According to r2SCAN, an H atom (neighbours Zn at 1.80 Å (which has 4 O); nearest O at 2.31 and 2.42 Å) with the most spin in its sphere at interstitial H (charge 0; as H on metal; nearest metals Zn at 1.8 Å, Ga at 2.5 Å, Ga at 2.6 Å, Ga at 2.8 Å and Zn at 2.9 Å) in amorphous InGaZnO4 (remark: a learned potential made the glass; the structure isn't a minimum in HSE06; this form is never the stable one in HSE06) has a ¹H a_iso of 1071 MHz, a smallest-magnitude principal value of the ¹H hyperfine tensor of 1069 MHz, an intermediate-magnitude principal value of the ¹H hyperfine tensor of 1071 MHz and a principal ¹H hyperfine coupling constant of greatest magnitude of 1074 MHz.